gaseous InCl(AsH3)⁺, doublet, cation of: (arsine)chloroindium | ωB97X-D3(BJ) | distance between the indium and chlorine atoms 2.290 Å | distance between the indium and arsenic atoms 2.734 Å | arsenic–indium–chlorine angle 103 deg
product-side complex on the gas-phase ligand-exchange pathway from InCl3 + Zn(C2H5)2 to In(C2H5)Cl2 + Zn(C2H5)Cl, total electron spin 0 | ωB97X-D3(BJ) | In-Cl internuclear distance for the bond broken in going from reactants to products 2.51 Å | indium-chlorine bond order from Mayer analysis for the bond that the reaction breaks 0.47 | Zn-C internuclear distance for the bond broken in going from reactants to products 4.84 Å | zinc-carbon bond order from Mayer analysis for the bond that the reaction breaks 0.00 | distance between the In and C atoms that become bonded in the reaction 2.12 Å | In-C Mayer bond order (bond formed by the reaction) 1.04
intermediate minimum on the potential energy surface for the gas-phase ligand exchange InCl3 + AlH3 → InHCl2 + AlH2Cl, singlet spin state, old bonds retained alongside the new | ωB97X-D3(BJ) | In-Cl internuclear distance for the bond broken in going from reactants to products 2.52 Å | indium-chlorine bond order from Mayer analysis for the bond that the reaction breaks 0.45 | Al-H internuclear distance for the bond broken in going from reactants to products 1.79 Å | aluminum-hydrogen bond order from Mayer analysis for the bond that the reaction breaks 0.43 | distance between the In and H atoms that become bonded in the reaction 1.83 Å | In-H Mayer bond order (bond formed by the reaction) 0.50
gaseous InCl3(PH3) | PBE0-D3(BJ) | central-atom-to-ligand In-Cl distance 2.328 Å | central-atom-to-ligand In-P distance 2.703 Å | partial charge on the central In from IAO population analysis 0.87 e | QTAIM atomic charge q(In) at the central atom 1.59 e
complex formed between InCl3 and SiCl3 prior to the gas-phase abstraction yielding InCl2 and SiCl4, in the doublet electronic state | ωB97X-D3(BJ) | In-Cl internuclear distance for the bond broken in going from reactants to products 2.33 Å | indium-chlorine bond order from Mayer analysis for the bond that the reaction breaks 0.88 | distance between the Si and Cl atoms that become bonded in the reaction 3.07 Å | Si-Cl Mayer bond order (bond formed by the reaction) 0.15
pre-reaction complex of the gas-phase ligand exchange InCl3 + Zn(C2H5)2 → In(C2H5)Cl2 + Zn(C2H5)Cl, total electron spin 0 | ωB97X-D3(BJ) | In-Cl internuclear distance for the bond broken in going from reactants to products 2.31 Å | indium-chlorine bond order from Mayer analysis for the bond that the reaction breaks 0.96 | Zn-C internuclear distance for the bond broken in going from reactants to products 1.98 Å | zinc-carbon bond order from Mayer analysis for the bond that the reaction breaks 0.92 | distance between the In and C atoms that become bonded in the reaction 3.29 Å | In-C Mayer bond order (bond formed by the reaction) 0.00
gaseous InCl2(NHtBu) | PBE0-D3(BJ) | central-atom-to-ligand In-Cl distance 2.314 Å | central-atom-to-ligand In-N distance 2.002 Å | partial charge on the central In from IAO population analysis 1.02 e | QTAIM atomic charge q(In) at the central atom 1.60 e
gas-phase adduct of InCl3 with SiH3N(CH3)2 preceding ligand exchange to In(N(CH3)2)Cl2 and SiH3Cl, total electron spin 0 | ωB97X-D3(BJ) | In-Cl internuclear distance for the bond broken in going from reactants to products 2.32 Å | indium-chlorine bond order from Mayer analysis for the bond that the reaction breaks 0.97 | Si-N internuclear distance for the bond broken in going from reactants to products 1.79 Å | silicon-nitrogen bond order from Mayer analysis for the bond that the reaction breaks 0.89 | distance between the In and N atoms that become bonded in the reaction 2.25 Å | In-N Mayer bond order (bond formed by the reaction) 0.38
gaseous InCl3(NH3), name: amminetrichloroindium | ωB97X-D3(BJ) | In–Cl interatomic distance (central atom to ligand) 2.318 Å | distance between the indium and nitrogen atoms 2.275 Å | angle Cl-In-Cl 118 deg | chlorine–indium–nitrogen angle 98 deg
gaseous InCl2(StBu)⁻, doublet, anion of: (tert-butanethiolato)dichloroindium | ωB97X-D3(BJ) | In–Cl interatomic distance (central atom to ligand) 2.445 Å | distance between the indium and sulfur atoms 2.468 Å | angle Cl-In-Cl 103 deg | chlorine–indium–sulfur angle 110 deg
gaseous InCl2(StBu)⁺, doublet, cation of: (tert-butanethiolato)dichloroindium | ωB97X-D3(BJ) | In–Cl interatomic distance (central atom to ligand) 2.250 Å | distance between the indium and sulfur atoms 2.513 Å | angle Cl-In-Cl 139 deg | minimum bond angle θ(Cl–In–S) 110 deg | largest Cl–In–S bond angle 111 deg
prereaction complex for gas-phase formation of In(CH3O)Cl2 and HCl from InCl3 and CH3OH by protonolysis, total electron spin 0 | ωB97X-D3(BJ) | In-Cl internuclear distance for the bond broken in going from reactants to products 2.31 Å | indium-chlorine bond order from Mayer analysis for the bond that the reaction breaks 0.99 | H-O internuclear distance for the bond broken in going from reactants to products 0.97 Å | hydrogen-oxygen bond order from Mayer analysis for the bond that the reaction breaks 0.94 | distance between the In and O atoms that become bonded in the reaction 2.25 Å | In-O Mayer bond order (bond formed by the reaction) 0.31